DFT results

Formula & Case & Functional & Remark & Result \\
\hline
amorphous Si3N4 slab with 4.3 F/nm² and 4.3 NH/nm² on its surface & O atom (in C2H3O2; bonded to C, and to Si of the surface) of reacted acetic acid (split into C2H3O2 (on Si) and H (on N)), at a coverage of 0.86/nm² & r2SCAN+rVV10 & one small patch, and a learned potential made the glass; the surface is metastable, as it has a lower form; other products may be lower & d(O–C) 1.30 Å; O–Si bond length to the surface 1.80 Å; vertical offset Δz from the highest non-H atom of the pre-adsorption surface 0.0 Å \\
uncovered (110) face of tantalum & O atom (in C4O4W; bonded to C) of the adsorbed product of the step W(CO)5* → W(CO)4* + CO* (earlier: W(CO)6 dissociates at its bond to CO), at a coverage of 0.81/nm² & r2SCAN+rVV10 & the product may have lower forms & d(O–C) 1.15 Å; vertical offset Δz from the highest non-H atom of the pre-adsorption surface 4.6 Å \\